Computed values

| crystal | symmetry | system | theory | density of states within about 0.4 eV of the Fermi energy [states/eV per atom] |
|---|---|---|---|---|
| MgCo<sub>6</sub>P<sub>4</sub> | #187 | P-site Sb (Sb<sub>P</sub>) (9-fold site), 1-in-12 replacement | HSE06 hybrid DFT | 0.395 |
| TiPdZn<sub>2</sub> | #216 | neutral antisite Pd on the Zn sublattice (Pd<sub>Zn</sub>) (next to 4 Pd and 4 Zn), periodic cell with 32 atoms | WC | 0.564 |